DFT results

With HSE06, we obtain for O vacancy with added H near the amorphous ZrO2/amorphous Al2O3 interface (depth in a-ZrO2 = 5.4 Å, relative to interface 1) (remark: one site in one model; a lower structure may be missing; the passivant doesn't stay bonded at the defect; includes a wider rearrangement of the stack; not checked against measurements) an energy to release H to an interstitial site 5.8 Å into amorphous ZrO2, Fermi level at the VBM of amorphous ZrO2 of -0.52 eV and an energy to release H to an interstitial site 5.8 Å into amorphous ZrO2, Fermi level at mid-gap of amorphous ZrO2 of -0.52 eV.